With B3LYP-D4/C-PCM with no outer waters, we obtain for [Sn(SO4)2]2− in water (distorted pyramidal, with the ion at the apex, singlet, ligand bound by 4 sulfuryl O; ligand, in any protonation state: sulfate) a shortest bond length from Sn to the ligand's sulfuryl O of 2.242 Å and a longest bond length from Sn to the ligand's sulfuryl O of 2.445 Å.